- D019 Co3Pt (P63/mmc): r2SCAN+rVV10 DOS within ~0.4 eV of EF 0.629 states/eV per atom, spin polarisation near the Fermi level -58.79 %, largest on-site spin moment 2.015 μB